First-principles data

formula; case; theory; remark; result
interstitial F at the coincidence interface of tetragonal MoSi2(110) with TiN(001); most stable interstitial site, one solute atom per 1.06 nm², matched at 6:12 surface cells, rotated by 1.7°, TiN strained by 2.7% and -3.8%; DFT (r2SCAN); "not checked against measurements; an idealized interface, with no sites tried inside the TiN"; interstitial segregation energy with respect to bulk MoSi2 (negative if segregation is exothermic) -4.02 eV
interstitial F at the coincidence interface of tetragonal MoSi2(110) with two sheets of graphene; solute coverage of one atom per 0.71 nm², surface unit cells matched 4:13, relative rotation 13.9°, 2.1% and 1.8% strain on graphene; rev-vdW-DF2; "not checked against measurements; an idealized interface, with no sites tried inside the graphene"; E_seg at the most stable site, relative to a bulk MoSi2 interstitial site (negative = bound) -5.16 eV